Calculated properties

Task: estimate the r²SCAN result for BN (P6₃mc) (wurtzite structure, in shear on (10-10) along [-12-10], other stresses relaxed) (remark: this method missed its lab check).
Answer: τ_ideal (true shear stress, first peak) 70.7 GPa and theoretical strength as a fraction of the shear modulus (τth/μ) 0.168

Q: What does RPBE//r2SCAN+rVV10 give for the reaction Zn-O-H* + InMe3 → Zn-O-InMe2* + CH4 (next cycle's ligand exchange; following O-H* + ZnMe2 → O-ZnMe* + CH4 and then O-ZnMe* + H2O → O-Zn(OH)* + CH4; the grafted Zn is bonded to one O and one OH of the surface) on α-cristobalite SiO2(101) with 4.9 single silanols per nm² (1.63 nm² cell) (remark: not checked against measurements)?
A: The adsorption energy prior to reaction (negative values indicate binding) is -0.18 eV.